Ru2Ir in Immm
functional: RPBE
remark: doubtful: it includes the strain energy of another functional's geometry
formation energy from the elements: 0.01 eV atom⁻¹